Simulation summary

* amorphous phase of In-Ga-Zn-O with 3:1:2 cation stoichiometry, In atom (bonded to 5 O; to 4 O without the defect; 3.99 Å from the defect) at an O vacancy holding one H (charge -1; as H on metal; the missing O was bonded to 3 In and 1 Zn; nearest metals Zn at 1.7 Å, In at 2.1 Å, In at 2.4 Å, In at 2.5 Å and In at 3.5 Å): r2SCAN (remark: not checked against measurements; a learned potential made the glass; it may ionize in a larger cell; metals trap two of the electrons, and in HSE06 such forms are almost never as stable as charge +1; without the cell's charged background, about 0.2 eV higher per unit of positive charge; with the core hole its sign may differ) In 1s binding energy shift without final-state effects, relative to the In average in the defect-free film 0.12 eV, defect-induced initial-state shift in the In 1s binding energy of the same atom -0.05 eV
* amorphous InGaZnO4, In atom (bonded to 5 O; to 6 O without the defect; 2.59 Å from the defect) at an O vacancy (charge 0; the missing O was bonded to 3 In and 1 Ga; nearest metals Ga at 1.4 Å, In at 1.9 Å, In at 2.2 Å, In at 2.6 Å and Ga at 3.4 Å): r2SCAN (remark: not checked against measurements; a learned potential made the glass; with the core hole its sign may differ) In 1s binding energy shift without final-state effects, relative to the In average in the defect-free film 0.62 eV, defect-induced initial-state shift in the In 1s binding energy of the same atom 0.20 eV